Crystal	Space group	Case	Theory	Lowest zone-center optical phonon frequency (negative if imaginary) [cm^-1]
InGaPSb	Pmm2	+1.2% biaxial strain in the (100) plane	GGA-PBE	56.94
Sr<sub>2</sub>ZrPbO<sub>6</sub>	P4/mmm, no. 123	-	GGA-PBE	-49.21